According to DFT (LDA), the (11-20) facet of CoNiCu$_{2}$ in P-6m2 (7.4 Å thin film) has a total magnetic moment per atom of 0.50 μ_B/atom. At the DFT (PBEsol) level, the (11-20) facet of Hf$_{3}$NbN$_{4}$ in R-3m (6.3 Å thin film) shows a work function φ of 3.38 eV. At the DFT (LDA) level, Ir$_{\mathrm{Sr}}$ (4-fold site) in SrHfO$_{3}$ in Cmcm (1 in every 8 substituted) shows a total spin moment per cell of 2.998 μ_B and a maximum local spin moment of 2.171 μ_B. At the DFT (r2SCAN) level, the (010) facet of CrIr$_{5}$ in Cmmm (17.0 Å thin film) shows a N(E) within ~0.2 eV of E$_{F}$ of 0.854 states/eV per atom, a spin polarization near the Fermi level of 21.28 % and a maximum local spin moment of 2.262 μ_B. According to r2SCAN+D3(BJ)-ATM, Vac$_{\mathrm{Sc}}^{0}$ (site 3 of 3) in YSc$_{3}$Al$_{4}$N$_{8}$ in Cm (supercell of 64 atoms) has a computed max. energy gap near E$_{F}$ of 1.557 eV and a computed HOMO-LUMO energy gap ΔE$_{HL}$ of 0.000 eV. According to DFT (r2SCAN), TaCo2Cu in P4/mmm has a N(E) within ~0.4 eV of E$_{F}$ of 0.277 states/eV per atom. According to DFT (PBEsol), Zr2PtPdCu2In2 in P-4m2 has a N(E) within ~0.4 eV of E$_{F}$ of 0.412 states/eV per atom. According to PBEsol+U, a neutral Mo interstitial in VMo2CrO6 in R3 (40-atom cell) (remark: doubtful: the moment doesn't fit the electron count, so bands are partly filled on this k-mesh) has a total spin moment per cell of 3.557 μ_B and a maximum local spin moment of 2.661 μ_B.